* monoclinic ZrO2 (P21/c), complex formed by Cl at the O position and Nb at the Zr position (ClO–NbZr), charge 0, spin 1, on the O site with 3 Zr at a mean 2.09 Å, about C1 symmetry, nucleus: O with 1 Nb at 2.11 Å and 3 Zr at 2.14 to 2.26 Å, 2.11 Å from the atom with the most spin: HSE06 isotropic hyperfine parameter a for ¹⁷O -0.09 MHz, axial component of the ¹⁷O hyperfine tensor, (A∥ − A_iso)/2 -2.77 MHz, oxygen-17 quadrupole coupling constant (QCC) -0.83 MHz, quadrupolar asymmetry parameter ηQ 0.38, integrated spin magnetization in the atom's Voronoi volume 0.080 electrons, p-projected spin magnetization within the atom's PAW sphere 0.024 electrons